Calculated properties

GaB5N5P (space group P3m1), (0001)-plane biaxial strain: +2.4%, cell clamped out of plane
functional: PET-OMat-S (machine-learned potential)
strain energy per atom: 15.27 meV/atom
average in-plane stress (tensile positive): 12.46 GPa

SnZnAs2 (space group R3m)
functional: DFT (LDA)
DOS near E_F (about ±0.2 eV): 0.061 states/eV per atom
Hill shear modulus: 27.88 GPa
Young's modulus E in the Hill approximation: 72.47 GPa
total energy with respect to the I-42d structure: 36.35 meV/atom
Poisson's ratio (Hill): 0.300
longitudinal acoustic velocity (polycrystalline average): 4.178 km s⁻¹
lab value: SnZnAs2 (I-42d): Young's modulus = 98 GPa

AlGa2InO6 (space group R3), applied [0001]–[11-20] shear of +1.12%
functional: DFT (r2SCAN)
theoretical lowest direct bandgap: 3.619 eV

Al5InSb6 (space group P31m)
functional: DFT (LDA)
volume per atom: 29.5 A^3/atom

Al2CuPtNi2 (space group P-4m2), at 20 GPa
functional: DFT (r2SCAN)
volume per atom: 13.5 A^3/atom

Zn6S5Se (space group P3m1), under biaxial strain of +1.5% in the (0001) plane
functional: PET-OMat-S (machine-learned potential)
strain energy per atom: 4.000 meV/atom
average in-plane stress (tensile positive): 2.006 GPa

AlNiFeMn (space group F-43m)
functional: DFT-PBE
maximum atom-resolved spin moment: 2.600 μB

cubic double perovskite BiYBa2O6, lattice fixed to that of Ba2YNbO6
functional: DFT-PBE
mean nearest-neighbour (NN) spacing: 2.274 Å
Bi-site bond length averaged over the 6 nearest neighbours: 2.079 Å